NaAu4In2 in I4/mmm, no. 139 | DFT (r2SCAN) | logarithmically averaged phonon energy ħω_log 4.1 meV | r2SCAN London penetration depth λL in the clean limit 44 nm | ξ0 (clean limit, r2SCAN) 448 nm | relative width of the superconducting gap distribution on the Fermi surface (r2SCAN functional) 39 % | electron–phonon coupling constant times mean square phonon energy in r2SCAN 39 meV²
Nb4V2Si5 in Ibam, no. 72 | DFT (PBEsol) | logarithmically averaged phonon energy ħω_log 23.3 meV | clean-limit London penetration depth 93 nm | ξ0 (clean limit) 73 nm | superconducting gap variation over the Fermi surface 48 % | λ⟨ω²⟩ 404 meV²
CaNi5Si2 in Immm, no. 71 | DFT (PBEsol) | logarithmically averaged phonon energy ħω_log 19.4 meV | λ⟨ω²⟩ 158 meV²
La3RhSe2 in Immm, spin-orbit: if heavy | DFT (r2SCAN) | logarithmically averaged phonon energy ħω_log 9.0 meV | defect-free London length λL calculated with r2SCAN, including the spin-orbit correction if any 87 nm | r2SCAN superconducting coherence length in the clean limit, including any spin-orbit correction 323 nm | λ⟨ω²⟩ (r2SCAN, with any SOC correction) 61 meV²
Zr3Co3Tl in Cmcm, no. 63 | DFT (PBEsol) | logarithmically averaged phonon energy ħω_log 14.0 meV | clean-limit London penetration depth 81 nm | ξ0 (clean limit) 135 nm | superconducting gap variation over the Fermi surface 51 % | λ⟨ω²⟩ 165 meV²
Li2Ag7Ga3 in I4/mmm, no. 139 | DFT (PBEsol) | logarithmically averaged phonon energy ħω_log 6.9 meV | clean-limit London penetration depth 32 nm | ξ0 (clean limit) 2497 nm | λ⟨ω²⟩ 86 meV²
Rh, spin-orbit: if heavy | DFT (r2SCAN) | logarithmically averaged phonon energy ħω_log 21.2 meV | defect-free London length λL calculated with r2SCAN, including the spin-orbit correction if any 23 nm | r2SCAN superconducting coherence length in the clean limit, including any spin-orbit correction 1254 nm | λ⟨ω²⟩ (r2SCAN, with any SOC correction) 200 meV²
In2S in P-3m1, no. 164 | DFT (PBEsol) | logarithmically averaged phonon energy ħω_log 8.4 meV | clean-limit London penetration depth 50 nm | ξ0 (clean limit) 120 nm | superconducting gap variation over the Fermi surface 28 % | λ⟨ω²⟩ 148 meV²